First-principles data

Hf2GeN4 (space group #70) by DFT-r2SCAN → formation enthalpy -1.19 eV per atom
BeH(BH4) (space group I212121) by DFT-HSE06 → calculated minimum direct energy gap 7.02 eV
Al3NiTi2 (space group #194) by DFT-r2SCAN → maximum on-site magnetic moment 0.91 μB, μ_0M 0.33 T, modulus of the electron spin polarization P(E_F) 31 %, min(E_non-FM) − E_FM 23.6 meV per magnetic atom
WMgLaNaO6 (space group #7) by DFT-r2SCAN → bulk elastic modulus 141 GPa
NbAsS5 (space group P-1) by r²SCAN+rVV10 → formation enthalpy -0.56 eV per atom
HgBeO2 (space group I213) by r²SCAN+rVV10 → magnetization M 0.00 μB/atom
Sr4Sb2Te (space group I-42d) by r²SCAN+rVV10 → bulk elastic modulus 36 GPa
Pb2FeSb (space group #12) by r²SCAN+rVV10 → formation enthalpy 0.04 eV per atom
Mn7V8LiK16H48 (110) surface (space group #225) by r²SCAN+rVV10 → E_surf 0.85 J/m²
ThGaAl (space group P-6m2) by DFT-r2SCAN → magnetization M 0.00 μB/atom
AgPd5Ni3 (910) surface (space group #107) by DFT-r2SCAN → E_surf 1.45 J/m²
HfLaSbO5 (space group #14) by r²SCAN+rVV10 → cell volume per atom 15.0 A^3/atom
TiMn2ZnSm2Ba2O11 (space group #1) by r²SCANh → mass density 6.76 g/cm³
anatase-type ZrO2 by r²SCANh → calculated bandgap energy 5.38 eV; vs measured: ZrO2 (phase not stated): band gap 5.8 eV (gate oxide)
Ag2HfVO5 (space group P-3) by r²SCAN+U → cell volume per atom 16.1 A^3/atom
Mg5CBi2 (space group #12) by r²SCAN+rVV10 → mass density 4.80 g/cm³, signed distance to the hull of all other phases (positive above) 86 meV/atom, cohesive energy 2.84 eV per atom, DOS at the Fermi level 0.00 per eV per atom
PdScAs (space group #216) by DFT-HSE06 → calculated minimum direct energy gap 1.04 eV
zinc-blende BeTe by DFT-r2SCAN → cell volume per atom 22.6 A^3/atom
AlZnAgO3 (space group #160) by DFT-r2SCAN → magnetization M 0.00 μB/atom
Pt2CoTe4 (space group #12) by r²SCAN+rVV10 → maximum on-site magnetic moment 1.52 μB, μ_0M 0.00 T, modulus of the electron spin polarization P(E_F) 0.00 %, min(E_non-FM) − E_FM -11 meV per magnetic atom
Al3Mn4Si5 (space group #5) by DFT-r2SCAN → magnetization M 0.00 μB/atom
V2KTe2 (space group #139) by r²SCAN+rVV10 → cell volume per atom 25.5 A^3/atom
Nb5VS8 (space group Pmna) by DFT-r2SCAN → maximum on-site magnetic moment 2.09 μB, μ_0M 0.00 T, modulus of the electron spin polarization P(E_F) 0.00 %
HfInScS5 (space group #2) by r²SCAN+rVV10 → formation enthalpy -1.57 eV per atom